According to r²SCAN+rVV10, C26H32N4O8Zn (P-1) has a minimum hydrogen–oxygen bond distance d_min of 0.99 angstrom, a minimum nitrogen–hydrogen bond distance d_min of 1.02 angstrom, a minimum hydrogen–carbon bond distance d_min of 1.08 angstrom, a minimum carbon–oxygen bond distance d_min of 1.22 angstrom, a C–C nearest-neighbor distance of 1.39 angstrom and a minimum nitrogen–zinc bond distance d_min of 2.07 angstrom.
According to r2SCAN, Na3SbO3 (I-43m) has a minimum antimony–oxygen bond distance d_min of 1.96 angstrom and a minimum sodium–oxygen bond distance d_min of 2.38 angstrom.
At the r2SCAN level, Tb2ReB6 (Pbam, no. 55) shows a B–B nearest-neighbor distance of 1.73 angstrom, a minimum rhenium–boron bond distance d_min of 2.36 angstrom and a minimum terbium–boron bond distance d_min of 2.61 angstrom.
According to r2SCAN, BaPd6Ag6 (Immm, no. 71) has a Pd–Pd nearest-neighbor distance of 2.69 angstrom, an Ag–Ag nearest-neighbor distance of 2.72 angstrom, a minimum palladium–silver bond distance d_min of 2.72 angstrom and a minimum barium–silver bond distance d_min of 3.29 angstrom.
At the r2SCAN level, FeZn2Al (I4/mmm, no. 139) shows a minimum iron–aluminum bond distance d_min of 2.57 angstrom and a Zn–Zn nearest-neighbor distance of 2.57 angstrom.
At the r²SCAN+U level, Zn2MnV3O8 (C2/m, no. 12) shows a minimum manganese–oxygen bond distance d_min of 1.95 angstrom, a minimum zinc–oxygen bond distance d_min of 1.96 angstrom and a minimum vanadium–oxygen bond distance d_min of 1.97 angstrom.
According to r2SCAN, Sc2Fe3Ru (P63/mmc, no. 194) has a Fe–Fe nearest-neighbor distance of 2.46 angstrom, a minimum iron–ruthenium bond distance d_min of 2.56 angstrom and a minimum scandium–ruthenium bond distance d_min of 2.93 angstrom.
At the r²SCAN+rVV10 level, Rb3Pu3SnTe8 (R-3m, no. 166) shows a minimum tin–tellurium bond distance d_min of 3.04 angstrom, a minimum plutonium–tellurium bond distance d_min of 3.12 angstrom and a minimum rubidium–tellurium bond distance d_min of 3.62 angstrom.
At the r2SCAN level, CaCePd2P2 (P-3m1, no. 164) shows a minimum palladium–phosphorus bond distance d_min of 2.41 angstrom, a minimum cerium–phosphorus bond distance d_min of 3.07 angstrom and a minimum calcium–palladium bond distance d_min of 3.09 angstrom.
According to r2SCAN, PuO2(SO4) (P21/c, no. 14) has a minimum sulfur–oxygen bond distance d_min of 1.47 angstrom and a minimum plutonium–oxygen bond distance d_min of 1.72 angstrom.
At the r2SCAN level, Sc4InSnC2 (P-6m2) shows a minimum scandium–carbon bond distance d_min of 2.28 angstrom, a minimum scandium–tin bond distance d_min of 3.17 angstrom and a minimum scandium–indium bond distance d_min of 3.22 angstrom.
According to r²SCAN+rVV10, Ba2AuTeSe5 (Cmc21) has a minimum gold–selenium bond distance d_min of 2.48 angstrom, a minimum tellurium–selenium bond distance d_min of 2.62 angstrom and a minimum barium–selenium bond distance d_min of 3.17 angstrom.